{"formula": "Cu2S", "case": "(001) film, about 8 Å thick, with Au for the outermost Cu", "xc": "DFT-r2SCAN", "theoretical bandgap [eV]": 1.14}
{"formula": "FeBr3", "sg": "R-3", "case": "atomically thin sheet, 2 layers thick", "xc": "DFT-PBE", "ionization potential [eV]": 6.41}
{"formula": "GaSe", "case": "atomically thin sheet, in-plane strain εxx = εyy = -0.8%", "xc": "DFT-PBEsol", "unit cell dimension a [Å]": 3.722, "thickness between the outermost atoms [Å]": 4.837}
{"formula": "Sn", "case": "(110)-oriented film, t ≈ 10 Å, outermost Sn atoms replaced with Ge", "xc": "DFT-PBEsol", "remark": "doubtful", "density of states N(E) averaged over approximately EF ± 0.2 eV [states/eV per atom]": 0.654}
{"formula": "Ni2PtTiSi4", "sg": "Pm", "case": "Co_Ni defect (site 1 of 2), 1 in every 8 substituted", "xc": "DFT-PBE", "substitution energy [eV]": 0.07}
{"formula": "PtHfSe3Te", "sg": "Pm", "xc": "r²SCAN+D3(BJ)", "density of states N(E) averaged over approximately EF ± 0.2 eV [states/eV per atom]": 0.103}
{"formula": "ordered GaTe0.25Se0.75", "sg": "P3m1", "xc": "PBE+D3(BJ)", "unit cell dimension a [Å]": 3.853, "c-axis length [Å]": 16.09}
{"formula": "ordered Zr0.25Ti0.75N", "sg": "P4/mmm", "case": "(1 1 0) slab, d_slab = 10.8 Å", "xc": "DFT-PBE", "density of states N(E) averaged over approximately EF ± 0.2 eV [states/eV per atom]": 0.410}